Calculations on zinc metasilicate in R32 with DFT (PBEsol) yield a bulk modulus B_0 of 231 GPa. In the lab, ZnSiO3 (high-pressure P21/c clinopyroxene) shows a bulk modulus of 68 GPa (K0 of high-pressure phase).

Calculations on WNi5Al4 intermetallic in P4/mmm (ε_biax = -3% in the (001) plane) with DFT (PBEsol) (remark: doubtful) yield an E_strain of 12.65 meV/atom.

With MACE-MPA-0 (machine-learned potential), we obtain for La2Fe17 intermetallic in R-3m (ε_biax = +2% in the (0001) plane) an E_strain of 7.042 meV/atom and a mean in-plane stress σ_∥ (positive = tensile) of 3.912 GPa.

With HSE06 hybrid DFT, we obtain for Ag5Al3 intermetallic in P3m1 (remark: doubtful) a DOS within ~0.2 eV of E_F of 0.213 states/eV per atom.